We ran DFT-r2SCAN on a Zn atom (with a share of the trapped electrons; neighbours O at 1.96, 1.99 and 2.04 Å; nearest metal Zn at 2.48 Å; 2.11 Å from the defect) at an O vacancy holding one H (charge -1; as H on metal; the missing O was bonded to 1 In, 1 Ga and 2 Zn; nearest metals Zn at 1.6 Å, In at 1.6 Å, Zn at 2.1 Å, Zn at 2.4 Å and Ga at 2.9 Å) in non-crystalline In–Ga–Zn oxide with [In]:[Ga]:[Zn] = 1:1:4 (remark: such values missed their lab check; a learned potential made the glass; it may ionize in a larger cell; metals trap two of the electrons, and in HSE06 such forms are almost never as stable as charge +1) and found that its ⁶⁷Zn quadrupolar coupling constant C_Q is 27.0 MHz and its quadrupole asymmetry parameter η is 0.16.
When a Zn atom (bonded to 4 O; 3.98 Å from the defect) at an O vacancy (charge +2; the missing O was bonded to 4 Zn; nearest metals Zn at 2.3 Å, Zn at 2.7 Å, Zn at 2.8 Å, Zn at 3.4 Å and Zn at 3.7 Å) in amorphous ternary oxide containing gallium and zinc in a mole ratio of 1 to 5 is calculated with DFT-r2SCAN (remark: such values missed their lab check; a learned potential made the glass), the ⁶⁷Zn quadrupolar coupling constant C_Q is 28.5 MHz and the quadrupole asymmetry parameter η is 0.40.
When a Zn atom (bonded to 4 O; 2.51 Å from the defect) at interstitial H (charge +1; as a hydroxyl; nearest metals Zn at 2.2 Å, Zn at 2.5 Å, In at 2.6 Å, In at 2.8 Å and In at 2.8 Å) in amorphous In-Ga-Zn oxide (In:Ga:Zn = 1:1:2) is calculated with DFT-r2SCAN (remark: such values missed their lab check; a learned potential made the glass), the ⁶⁷Zn quadrupolar coupling constant C_Q is -28.9 MHz and the quadrupole asymmetry parameter η is 0.59.
We ran LAK on r2SCAN geometries on a Zn atom (bonded to 4 O; 3.81 Å from the defect) at an O vacancy (charge 0; the missing O was bonded to 3 In; nearest metals In at 1.7 Å, In at 1.8 Å, In at 2.1 Å, Zn at 3.1 Å and In at 3.2 Å) in non-crystalline InGaZnO₄ (remark: such values missed their lab check; a learned potential made the glass) and found that its ⁶⁷Zn quadrupolar coupling constant C_Q is 22.5 MHz.
When a Zn atom (bonded to 5 O; to 4 O without the defect; 2.49 Å from the defect) at interstitial H (charge +1; as a hydroxyl; nearest metals Ga at 2.2 Å, Zn at 2.4 Å, Zn at 2.5 Å, Zn at 2.6 Å and Ga at 2.7 Å) in amorphous ternary oxide containing gallium and zinc in a mole ratio of 1 to 1 is calculated with LAK on r2SCAN geometries (remark: such values missed their lab check; a learned potential made the glass), the ⁶⁷Zn quadrupolar coupling constant C_Q is -22.7 MHz.
We ran DFT-r2SCAN on a Zn atom (bonded to 4 O at 1.89 to 2.24 Å) in amorphous ternary oxide containing gallium and zinc in a mole ratio of 1 to 2 (quenched, defect-free, sample ID 2) (remark: such values missed their lab check; a learned potential made the glass) and found that its ⁶⁷Zn quadrupolar coupling constant C_Q is 32.3 MHz and its quadrupole asymmetry parameter η is 0.36.
We ran DFT-r2SCAN on a Zn atom (bonded to 4 O; 3.85 Å from the defect) at an O vacancy (charge 0; the missing O was bonded to 3 In and 1 Ga; nearest metals In at 2.0 Å, In at 2.1 Å, In at 2.3 Å, Ga at 2.6 Å and In at 3.5 Å) in non-crystalline In–Ga–Zn oxide with [In]:[Ga]:[Zn] = 5:1:3 (remark: such values missed their lab check; a learned potential made the glass; it may ionize in a larger cell; the sign means little, as η is near 1) and found that its ⁶⁷Zn quadrupolar coupling constant C_Q is 12.4 MHz and its quadrupole asymmetry parameter η is 0.94.
When a Zn atom (bonded to 4 O at 1.89 to 2.14 Å) in non-crystalline In–Ga–Zn oxide with [In]:[Ga]:[Zn] = 1:4:1 (quenched, defect-free, sample ID 1) is calculated with LAK on r2SCAN geometries (remark: such values missed their lab check; a learned potential made the glass), the ⁶⁷Zn quadrupolar coupling constant C_Q is 19.6 MHz.
When a Zn atom (bonded to 4 O; 2.47 Å from the defect) at interstitial H (charge -1; as a hydroxyl; nearest metals Ga at 2.4 Å, Zn at 2.5 Å, Zn at 2.5 Å, In at 2.6 Å and Ga at 2.8 Å) in non-crystalline In–Ga–Zn oxide with [In]:[Ga]:[Zn] = 1:2:1 is calculated with LAK on r2SCAN geometries (remark: such values missed their lab check; a learned potential made the glass; metals trap two of the electrons, and in HSE06 such forms are almost never as stable as charge +1), the ⁶⁷Zn quadrupolar coupling constant C_Q is -20.3 MHz.
When a Zn atom (bonded to 3 O; to 4 O without the defect; 2.52 Å from the defect) at an O vacancy holding one H (charge +1; as H on metal; the missing O was bonded to 1 In and 3 Zn; nearest metals Zn at 1.9 Å, Zn at 1.9 Å, Zn at 2.5 Å, In at 2.7 Å and In at 3.3 Å) in amorphous ternary oxide containing indium and zinc in a mole ratio of 1 to 3 is calculated with HSE06 on r2SCAN geometries (remark: such values missed their lab check; a learned potential made the glass; the structure isn't a minimum in HSE06), the ⁶⁷Zn quadrupolar coupling constant C_Q is 52.5 MHz.
When a Zn atom (bonded to 4 O; 3.05 Å from the defect) at interstitial H (charge -1; as a hydroxyl; nearest metals Zn at 2.3 Å, In at 2.5 Å, In at 2.6 Å, In at 2.8 Å and In at 2.8 Å) in amorphous ternary oxide containing indium and zinc in a mole ratio of 1 to 1 is calculated with LAK on r2SCAN geometries (remark: such values missed their lab check; a learned potential made the glass; metals trap two of the electrons, and in HSE06 such forms are almost never as stable as charge +1; includes a lasting rearrangement of the glass; the sign means little, as η is near 1), the ⁶⁷Zn quadrupolar coupling constant C_Q is 12.7 MHz.
We ran LAK on r2SCAN geometries on a Zn atom (bonded to 4 O; 3.85 Å from the defect) at an O vacancy (charge +2; the missing O was bonded to 1 In, 1 Ga and 2 Zn; nearest metals In at 2.4 Å, Zn at 2.5 Å, Zn at 2.8 Å, Ga at 3.0 Å and Ga at 3.3 Å) in non-crystalline In–Ga–Zn oxide with [In]:[Ga]:[Zn] = 1:3:2 (remark: such values missed their lab check; a learned potential made the glass) and found that its ⁶⁷Zn quadrupolar coupling constant C_Q is 26.3 MHz.
When a Zn atom (bonded to 4 O; 3.61 Å from the defect) at an O vacancy holding one H (charge -1; as H on metal; the missing O was bonded to 2 In and 2 Ga; nearest metals Ga at 1.8 Å, Ga at 2.2 Å, In at 2.3 Å, In at 2.3 Å and Ga at 3.4 Å) in non-crystalline In–Ga–Zn oxide with [In]:[Ga]:[Zn] = 4:1:1 is calculated with HSE06 on r2SCAN geometries (remark: such values missed their lab check; a learned potential made the glass; the structure isn't a minimum in HSE06; it may ionize in a larger cell; metals trap two of the electrons, and in HSE06 such forms are almost never as stable as charge +1; the sign means little, as η is near 1), the ⁶⁷Zn quadrupolar coupling constant C_Q is -20.7 MHz.
When a Zn atom (bonded to 4 O at 1.96 to 2.05 Å) in non-crystalline In–Ga–Zn oxide with [In]:[Ga]:[Zn] = 1:3:6 (quenched, defect-free, sample ID 1) is calculated with DFT-r2SCAN (remark: such values missed their lab check; a learned potential made the glass), the ⁶⁷Zn quadrupolar coupling constant C_Q is -18.4 MHz and the quadrupole asymmetry parameter η is 0.38.
We ran HSE06 on r2SCAN geometries on a Zn atom (bonded to 4 O; 3.98 Å from the defect) at interstitial H (charge -1; as H on metal; nearest metals Ga at 1.7 Å, Ga at 1.7 Å, Ga at 2.8 Å, Ga at 3.1 Å and Zn at 3.3 Å) in non-crystalline In–Ga–Zn oxide with [In]:[Ga]:[Zn] = 2:1:1 (remark: such values missed their lab check; a learned potential made the glass; usually not the lowest form at this charge) and found that its ⁶⁷Zn quadrupolar coupling constant C_Q is 26.7 MHz.
When a Zn atom (bonded to 4 O; to 5 O without the defect; 2.87 Å from the defect) at interstitial H (charge +1; as a hydroxyl; nearest metals Ga at 2.3 Å, Zn at 2.5 Å, In at 2.5 Å, Ga at 2.6 Å and Zn at 2.9 Å) in non-crystalline In–Ga–Zn oxide with [In]:[Ga]:[Zn] = 2:1:2 is calculated with LAK on r2SCAN geometries (remark: such values missed their lab check; a learned potential made the glass), the ⁶⁷Zn quadrupolar coupling constant C_Q is 21.9 MHz.
We ran r2SCAN with semicore states on a Zn atom (bonded to 5 O at 1.89 to 2.49 Å) in non-crystalline In–Ga–Zn oxide with [In]:[Ga]:[Zn] = 5:1:6 (quenched, defect-free, sample ID 3) (remark: such values missed their lab check; a learned potential made the glass) and found that its ⁶⁷Zn quadrupolar coupling constant C_Q is 33.0 MHz.
We ran HSE06 on r2SCAN geometries on a Zn atom (bonded to 4 O; 3.50 Å from the defect) at an O vacancy holding one H (charge +1; as H on metal; the missing O was bonded to 1 In and 3 Zn; nearest metals Zn at 1.9 Å, Zn at 2.0 Å, In at 2.4 Å, Zn at 2.8 Å and Zn at 3.1 Å) in amorphous ternary oxide containing indium and zinc in a mole ratio of 1 to 5 (remark: such values missed their lab check; a learned potential made the glass) and found that its ⁶⁷Zn quadrupolar coupling constant C_Q is 14.2 MHz.
We ran LAK on r2SCAN geometries on a Zn atom (bonded to 4 O at 1.94 to 2.13 Å) in amorphous In-Ga-Zn oxide (In:Ga:Zn = 3:2:1) (defect-free, quenched sample 1) (remark: such values missed their lab check; a learned potential made the glass) and found that its ⁶⁷Zn quadrupolar coupling constant C_Q is 27.3 MHz.